DFT results

Calculations on a (0001)-oriented Mo2VTi2 surface (space group R-3m) (4.5 Å thick film) with DFT (r2SCAN) yield a nearest-neighbor distance averaged over all atoms of 2.423 Å, a film thickness measured between the outermost atomic centers of 3.226 Å and a minimum nearest-neighbour distance of 2.363 Å. Calculations on a 2D form of Sn2Te3 (space group R-3m) (thickness 1 layer) with r²SCAN+rVV10 yield a nearest-neighbor distance averaged over all atoms of 2.979 Å, a thickness excluding van der Waals radii of 7.300 Å and a cell length a of 4.193 Å. Calculations on a (110) film of Sc2FePt (about 11 Å thick, with Cu for the outermost Fe) with DFT-PBEsol yield a nearest-neighbor distance averaged over all atoms of 2.677 Å, a thickness excluding van der Waals radii of 9.127 Å and a dNN between a substituted site and the rest of the film of 2.609 Å. With DFT (r2SCAN), we obtain for a (10-10)-oriented Pt2Ir surface (space group P-3m1) (21.5 Å thick film) a nearest-neighbor distance averaged over all atoms of 2.694 Å, a film thickness measured between the outermost atomic centers of 20.60 Å and a minimum nearest-neighbour distance of 2.618 Å. Calculations on a (100)-oriented Ni2MgP2 surface (space group I4/mmm) (7.6 Å thick film) with DFT (r2SCAN) yield a nearest-neighbor distance averaged over all atoms of 2.286 Å, a film thickness measured between the outermost atomic centers of 6.012 Å and a minimum nearest-neighbour distance of 2.155 Å. Calculations on the (10-10) surface of Ti3Nb3Ge2Si (space group P-62m) (11.8 Å film) with DFT (r2SCAN) yield a nearest-neighbor distance averaged over all atoms of 2.582 Å, a film thickness measured between the outermost atomic centers of 10.25 Å and a minimum nearest-neighbour distance of 2.493 Å. With DFT (r2SCAN), we obtain for a (010)-oriented NiTaHfSi2 surface (space group C2/m) (3.8 Å thick film) a nearest-neighbor distance averaged over all atoms of 2.441 Å, a film thickness measured between the outermost atomic centers of 2.507 Å and a minimum nearest-neighbour distance of 2.331 Å. Calculations on the (010) surface of NiTi (space group Pnma) (6.1 Å film) with DFT (r2SCAN) yield a nearest-neighbor distance averaged over all atoms of 2.426 Å, a film thickness measured between the outermost atomic centers of 3.930 Å and a minimum nearest-neighbour distance of 2.385 Å. Calculations on a (11-20)-oriented ScKSe2 surface (space group R-3m) (5.9 Å thick film) with hybrid DFT (HSE06) yield a nearest-neighbor distance averaged over all atoms of 2.771 Å, a film thickness measured between the outermost atomic centers of 4.840 Å and a minimum nearest-neighbour distance of 2.535 Å. With DFT (r2SCAN), we obtain for a (010)-oriented MoNbTaP3 surface (space group Amm2) (6.5 Å thick film) a nearest-neighbor distance averaged over all atoms of 2.478 Å, a film thickness measured between the outermost atomic centers of 6.177 Å and a minimum nearest-neighbour distance of 2.395 Å. Calculations on the (100) surface of CsRb2MgBr5 (space group Immm) (10.5 Å film) with hybrid DFT (HSE06) yield a nearest-neighbor distance averaged over all atoms of 2.926 Å, a film thickness measured between the outermost atomic centers of 8.770 Å and a minimum nearest-neighbour distance of 2.614 Å. Calculations on a (110)-oriented MoTa2N3 surface (space group Pmc21) (8.2 Å thick film) with DFT (r2SCAN) yield a nearest-neighbor distance averaged over all atoms of 2.007 Å, a film thickness measured between the outermost atomic centers of 7.532 Å and a minimum nearest-neighbour distance of 1.924 Å. With DFT (r2SCAN), we obtain for a (001)-oriented GeSi2O6 surface (space group C2/c) (9.0 Å thick film) a nearest-neighbor distance averaged over all atoms of 1.611 Å, a film thickness measured between the outermost atomic centers of 10.54 Å and a minimum nearest-neighbour distance of 1.503 Å. Calculations on the (100) surface of AgZnPS4 (space group I-4) (14.2 Å film) with DFT (r2SCAN) yield a nearest-neighbor distance averaged over all atoms of 2.142 Å, a film thickness measured between the outermost atomic centers of 14.43 Å and a minimum nearest-neighbour distance of 1.973 Å. With DFT (r2SCAN), we obtain for a (100)-oriented AgAu4Pd4 surface (space group I4/mmm) (8.4 Å thick film) a nearest-neighbor distance averaged over all atoms of 2.770 Å, a film thickness measured between the outermost atomic centers of 7.039 Å and a minimum nearest-neighbour distance of 2.707 Å. Calculations on a (100)-oriented HgCd2SSe2 surface (space group Cmc21) (12.8 Å thick film) with hybrid DFT (HSE06) yield a nearest-neighbor distance averaged over all atoms of 2.567 Å, a film thickness measured between the outermost atomic centers of 11.10 Å and a minimum nearest-neighbour distance of 2.507 Å. With DFT (r2SCAN), we obtain for a (100)-oriented Ga2AuPt2 surface (space group P4/mbm) (14.8 Å thick film) a nearest-neighbor distance averaged over all atoms of 2.568 Å, a film thickness measured between the outermost atomic centers of 13.43 Å and a minimum nearest-neighbour distance of 2.484 Å. Calculations on a (010)-oriented AlYN2 surface (space group Pna21) (14.0 Å thick film) with hybrid DFT (HSE06) yield a nearest-neighbor distance averaged over all atoms of 1.947 Å, a film thickness measured between the outermost atomic centers of 12.50 Å and a minimum nearest-neighbour distance of 1.798 Å. Calculations on a (010)-oriented Sn3Au3Sr surface (space group Pmmn) (11.2 Å thick film) with DFT (r2SCAN) yield a nearest-neighbor distance averaged over all atoms of 2.833 Å, a film thickness measured between the outermost atomic centers of 10.65 Å and a minimum nearest-neighbour distance of 2.675 Å. With DFT (r2SCAN), we obtain for a (110)-oriented AgPd2V surface (space group P4/mmm) (3.9 Å thick film) a nearest-neighbor distance averaged over all atoms of 2.650 Å, a film thickness measured between the outermost atomic centers of 2.009 Å and a minimum nearest-neighbour distance of 2.596 Å. Calculations on the (101) surface of NbCrN (space group P4/nmm) (5.5 Å film) with DFT (r2SCAN) yield a nearest-neighbor distance averaged over all atoms of 2.032 Å, a film thickness measured between the outermost atomic centers of 4.734 Å and a minimum nearest-neighbour distance of 1.945 Å. Calculations on a (110)-oriented ZnCuTi4 surface (space group P4/mmm) (10.3 Å thick film) with DFT (r2SCAN) yield a nearest-neighbor distance averaged over all atoms of 2.654 Å, a film thickness measured between the outermost atomic centers of 8.350 Å and a minimum nearest-neighbour distance of 2.567 Å. Calculations on the (110) surface of Pb2CdSeTe2 (space group C2/m) (8.3 Å film) with hybrid DFT (HSE06) yield a nearest-neighbor distance averaged over all atoms of 2.809 Å, a film thickness measured between the outermost atomic centers of 7.159 Å and a minimum nearest-neighbour distance of 2.676 Å. With DFT (r2SCAN), we obtain for the (010) surface of CuTiGe (space group Pnma) (3.8 Å film) a nearest-neighbor distance averaged over all atoms of 2.481 Å, a film thickness measured between the outermost atomic centers of 2.384 Å and a minimum nearest-neighbour distance of 2.463 Å. Calculations on the (110) surface of W3RuIr2 (space group P4/mmm) (7.8 Å film) with DFT (r2SCAN) yield a nearest-neighbor distance averaged over all atoms of 2.642 Å, a film thickness measured between the outermost atomic centers of 5.865 Å and a minimum nearest-neighbour distance of 2.601 Å. Calculations on a (311) thin film of ytterbium trialuminide (thickness of about 8 Å, with substitution of the outermost Al by Pb) with DFT-PBEsol yield a nearest-neighbor distance averaged over all atoms of 2.871 Å, a thickness excluding van der Waals radii of 7.108 Å and a dNN between a substituted site and the rest of the film of 2.852 Å. With DFT (r2SCAN), we obtain for a (10-10)-oriented In5Sr surface (space group P6/mmm) (17.9 Å thick film) a nearest-neighbor distance averaged over all atoms of 3.120 Å, a film thickness measured between the outermost atomic centers of 16.46 Å and a minimum nearest-neighbour distance of 2.982 Å. Calculations on a (110)-oriented Sn3AuNi surface (space group P21/c) (9.2 Å thick film) with DFT (r2SCAN) yield a nearest-neighbor distance averaged over all atoms of 2.629 Å, a film thickness measured between the outermost atomic centers of 8.246 Å and a minimum nearest-neighbour distance of 2.516 Å. With DFT (r2SCAN), we obtain for a (10-10)-oriented Al3AgLa3Ge2 surface (space group P-62m) (12.6 Å thick film) a nearest-neighbor distance averaged over all atoms of 2.819 Å, a film thickness measured between the outermost atomic centers of 11.66 Å and a minimum nearest-neighbour distance of 2.606 Å. Calculations on a (100)-oriented GaInAg2Se2Te2 surface (space group C2) (12.5 Å thick film) with hybrid DFT (HSE06) yield a nearest-neighbor distance averaged over all atoms of 2.543 Å, a film thickness measured between the outermost atomic centers of 13.52 Å and a minimum nearest-neighbour distance of 2.413 Å. With DFT (r2SCAN), we obtain for the (100) surface of LaAgSb2 (space group P4/nmm) (6.6 Å film) a nearest-neighbor distance averaged over all atoms of 2.968 Å, a film thickness measured between the outermost atomic centers of 5.010 Å and a minimum nearest-neighbour distance of 2.738 Å. With DFT (r2SCAN), we obtain for the (100) surface of WPt4Cu3 (space group I4/mmm) (5.8 Å film) a nearest-neighbor distance averaged over all atoms of 2.617 Å, a film thickness measured between the outermost atomic centers of 4.085 Å and a minimum nearest-neighbour distance of 2.584 Å.